Calculated properties

| compound | symmetry | system | method | remark | result |
|---|---|---|---|---|---|
| surface reaction CH$_3$C(CH$_2$)O_ads → CH$_2$C(CH$_2$)O_ads + H_ads on single-crystal Ru(10$\bar{1}$5) | - | - | harmonic transition-state theory on rev-vdW-DF2 | this method missed its lab check on barriers | log10 of the forward rate constant in s⁻¹ (200 °C) 8.9; log10 of the forward rate constant in s⁻¹ (300 °C) 9.4; log10 of the forward rate constant in s⁻¹ (400 °C) 9.9; log10 of the backward rate constant in s⁻¹ (300 °C, per site at unit coverages) 6.5 |
| ZnTe | No. 216 | substitutional N solute on the Te site at a coherent (111) twin boundary, a rotation twin, charge -1 | PBEsol on r2SCAN geometries | not checked against measurements | segregation energy (on the site nearest the fault plane, negative if bound, from the side of the polar fault on which the guest's energy is lower) 0.033 eV; segregation energy (on the lowest site near the fault, negative if bound, from the side of the polar fault on which the guest's energy is lower) 0.005 eV |
| methylated amorphous SiO$_2$ as a model for SiOCH, with 2.8 Si–CH$_3$ nm⁻² and 1.4 OH nm⁻² | - | MoO2Cl2 adsorbed on a full inhibitor layer of acetylacetone (enol) (bound by Hacac + OH* → C5H7O2* + H2O; 0.7 per nm²), 1.45 nm² cell, gas at 10 Pa | transition-state theory on ωB97M-V//r2SCAN+rVV10 | not checked against measurements; one patch of a glass that a learned potential made; the slab may have a lower form; with estimated vibrations | log10 of the equilibrium fractional coverage by the intact molecule, ignoring reactions (400 °C) -9.6 |
| c-BAs | - | Al$_{B}$, neutral | r2SCAN + T-matrix and Boltzmann transport | this method missed its lab check | lattice thermal conductivity at 300 K (1e17 defects/cm³) 1430 W/(m K); lattice thermal conductivity at 300 K (1e18 defects/cm³) 1230 W/(m K); lattice thermal conductivity at 300 K (1e19 defects/cm³) 624 W/(m K); lattice thermal conductivity at 300 K (1e20 defects/cm³) 193 W/(m K); lattice thermal conductivity at 300 K (1e21 defects/cm³) 71.4 W/(m K) |
| single copper adatom on the (111) surface of rhodium with quarter-monolayer sulfur coverage | - | - | transition-state theory on PBEsol | not checked against measurements; the added element's arrangement is assumed | rate per path of hopping in the easiest direction (25 °C) 5.4e+07 s⁻¹; rate per path of hopping in the easiest direction (100 °C) 4.2e+08 s⁻¹; rate per path of hopping in the easiest direction (250 °C) 4.3e+09 s⁻¹; rate per path of hopping in the easiest direction (400 °C) 1.6e+10 s⁻¹ |
| CuAu-ordered GaAlAs2 | P-4m2 | Bi on As's site, an ordered alloy | r2SCAN with HSE06 band edges | - | only stable charge 0.00 e |
| Ag substituting for Ni at the Σ3 (112)[1-10] symmetric tilt grain boundary in CsCl-type NiAl | - | one solute atom per 0.80 nm² | PBEsol | not checked against measurements | Rice-Wang change in the work of separation per solute atom (negative if embrittling) (solute at its most stable site on either fracture surface) -1.04 eV |
| cyclo[C(CH$_2$CH$_3$)(SiCl)CHCHCHCH]* → EtCp* + SiCl* on Si-terminated NiSi$_2$(111) | - | - | rev-vdW-DF2 | not checked against measurements | reaction energy (each species adsorbed separately) 0.19 eV |
| an O vacancy in amorphous InGaZnO4 | - | 168-atom sample no. 4, Fermi level at the conduction band minimum, against ½O2 | HISS | a learned potential made the glass; not checked against measurements; the highest saddle's energy is only estimated | lowest formation energy plus long-range migration barrier (charge +2) 4.75 eV |
| amorphous HfO$_2$ surface with an OH density of 6.7 nm⁻² | - | (cyclopentadienyl)tris(dimethylamido)hafnium adsorbed on a full inhibitor layer of (dimethylamino)trimethylsilane (bound by SiMe3(NMe2) + H* → SiC3H9* + C2H7N; 2.5 per nm²), less one molecule per cell,, 1.19 nm² cell | transition-state theory on HSE06-D3(BJ)//r2SCAN+rVV10 | not checked against measurements; one patch of a glass that a learned potential made; with estimated vibrations | Arrhenius activation energy of molecular desorption (250 °C) 1.20 eV; log10 of the rate constant of molecular desorption in s⁻¹ (150 °C) 4.8; log10 of the rate constant of molecular desorption in s⁻¹ (250 °C) 7.5; log10 of the rate constant of molecular desorption in s⁻¹ (350 °C) 9.4 |
| CH(ads) on Ti$_5$Si$_3$(0001), mixed Si–Ti termination | - | 1.44 nm² cell | rev-vdW-DF2 | the program warned about an electronic state | work function (0.7 per nm²) 4.47 eV; mean Bader charge per adsorbate (0.7 per nm²) -1.40 e; work function (2.8 per nm²) 4.21 eV; mean Bader charge per adsorbate (2.8 per nm²) -1.50 e; work function (4.2 per nm²) 4.04 eV; mean Bader charge per adsorbate (4.2 per nm²) -1.57 e |
| B2 YMg | No. 221 | r2SCAN structure | r2SCAN | - | ballistic conductance per area (across the (001) plane) 0.610 ×10¹⁵ S/m²; ballistic conductance per area (across the (110) plane) 0.639 ×10¹⁵ S/m²; ballistic conductance per area (across the (111) plane) 0.601 ×10¹⁵ S/m² |
| reaction Mo(C$_4$H$_6$)(CO)(g) + e⁻ → Mo(C$_4$H$_6$)(g) + CO⁺(g) + 2e⁻ | - | ligand: butadiene | ωB97M-V//ωB97X-D3(BJ) | not checked against measurements; a ground state's spin is unsure | thermochemical threshold energy at 0 K 16.17 eV |
| N in place of O at the 180° domain wall on (100) in tetragonal BaTiO3 | - | with a and b clamped to SrTiO3, charge -1, defect at (0.5, 0.5, 0) of the non-polar parent's cell, one defect per 65 Å² of wall, wall moving held flat | r2SCAN on r2SCAN+rVV10 geometries | not checked against measurements | barrier for the same area of wall without the defect 0.312 eV |
| F occupying the oxygen site in amorphous 10:1:1 In-Ga-Zn oxide | - | charge +1, as a fluoride ion, with F bonded to In at 2.15 Å, In at 2.26 Å, In at 2.49 Å | r2SCAN | a learned potential made the glass | highest harmonic wavenumber of the defect's atoms, with the host held 372 cm-1; Bader charge of that F -0.80 e |
| Hf$_{0.5}$Zr$_{0.5}$O$_2$ in the polar orthorhombic Pca2_1 structure with Gd replacing 6.25% and Si replacing 3.12% of the cations, charge-balanced by vacancies on 1.56% of the O sites | - | stress-free, one quasi-random Zr15Hf14Gd2SiO63 cell, uniform polarization reversal with oxygen crossing the cation planes, through Pbcm | r2SCAN+rVV10 | 4f levels left out | volume per cation site (at the transition state) 33.07 Å³; theoretical band gap (at the transition state) 3.97 eV |
| one Ar atom on free-standing graphene with a six-atom hole (one ring) | - | in its physisorption well | rev-vdW-DF2 on r2SCAN+rVV10 geometries | - | size of the largest atomic moment that opposes the main one (in its PAW sphere) 0.52 μB; size of the largest atomic moment (in its PAW sphere) 0.52 μB |
| reaction SnCl$_3$(OCH$_2$CF$_3$)(g) + e⁻ → SnCl$_3$⁻(g) + OCH$_2$CF$_3$(g) | - | - | r2SCAN-D4//ωB97X-D3(BJ) | not checked against measurements | thermochemical threshold energy at 0 K -1.07 eV |
| interstitial H near the interfaces of the HfO$_2$/SiO$_2$/Si(001) structure | - | 0.2 Å into the Si from interface 1, the upper (001) face of Si against SiO2, bonded to 2 Si at charge +1, bonded to 1 Si at charge -1 | TASK | one site in one model; shallow levels aren't counted | stable charge with the Fermi level at the VBM of Si 1 e; stable charge with the Fermi level at the CBM of Si -1 e |
| an isolated pair of neutral Na and Tl atoms | - | lowest electronic state found, classical scattering by the repulsive part of the potential, Na striking Tl at rest, by laboratory energy | scalar-relativistic r2SCAN | not checked against measurements | nuclear stopping cross section (at 111 eV) 79.6 eV Å²; nuclear stopping cross section (at 334 eV) 144 eV Å²; nuclear stopping cross section (at 1112 eV) 244 eV Å²; nuclear stopping cross section (at 3337 eV) 363 eV Å² |
| SiC | No. 186 | B substituting for Si at the (0001) triple Shockley-type stacking fault, (5,3) in Zhdanov notation,, 4H polytype, Zhdanov numbers counted towards the Si face, charge -1 | HSE06 on r2SCAN geometries (VASP) | not checked against measurements; uncertain by about 0.01 eV from the potential step across the fault | segregation energy (on the site nearest the fault plane, negative if bound, from the bulk's hexagonal site, from the side of the polar fault on which the guest's energy is lower) 0.112 eV; segregation energy (on the lowest site near the fault, negative if bound, from the bulk's hexagonal site, from the side of the polar fault on which the guest's energy is lower) 0.064 eV |
| the reaction CH3N* → CH3* + N* on Ni(111) | - | - | harmonic transition-state theory on rev-vdW-DF2 | this method missed its lab check on barriers | log10 of the forward rate constant in s⁻¹ (200 °C) -3.7; log10 of the forward rate constant in s⁻¹ (300 °C) -0.8; log10 of the forward rate constant in s⁻¹ (400 °C) 1.3; log10 of the backward rate constant in s⁻¹ (300 °C, per site at unit coverages) 2.2 |
| cerium-doped HfO$_2$ in the polar Pca2_1 phase, Ce on 25% of cation sites | - | stress-free, one quasi-random Hf24Ce8O64 cell | PBEsol | - | lattice constant a 5.294 Å; lattice constant b 5.134 Å; lattice constant c 5.158 Å |
| polar orthorhombic (Pca21) HfO$_2$ with Mg on 6.25% of the cation sites and compensating vacancies on 3.12% of the O sites | - | stress-free, one quasi-random Hf30Mg2O62 cell, lowest unconstrained path found for polarization reversal in 32 formula units | HSE06 on r2SCAN+rVV10 geometries | not checked against measurements | switching barrier 36.3 meV per formula unit |